DFT results

Experimentally, BaS (Fm-3m) at ambient pressure has a band gap of 3.78 eV. Calculations on rock-salt BaS [Fm-3m] (at 1.5 GPa) with PBEsol0 yield a calculated band gap of 3.64 eV.
Calculations on B2AsBi [P-4m2] (on the lattice of B2AsSb) with HSE03 yield a calculated band gap of 0.71 eV.
Calculations on Sc2In [P63/mmc] with vdW-DF-cx yield a calculated band gap of 0.00 eV.
Measurements on unstrained ZnSe (cubic, F-43m) find a band gap of 2.8 eV. Calculations on zincblende zinc selenide (+1% strain applied along the [111] axis) with HSE06@PBE yield a calculated band gap of 2.34 eV.